CdIn2SiO6 in R3; MVS; electron band mass 0.25 mₑ